crystal; symmetry; case; method; remark; result
AuCl2Cs4H; P2/m; Te incorporated on the Cl sublattice (site 1 of 2), 1 of 8 replaced; MS-PBEl; doubtful: it includes the strain energy of another functional's geometry; substitution energy E_sub 3.07 eV
ordered NbAs0.25P0.75; Cm; -; DFT-HSE06; doubtful: the average over energy may be far from the value at the Fermi level itself, and can even change the other way; mean density of states in a window of roughly ±0.4 eV centred on EF 0.153 states/eV per atom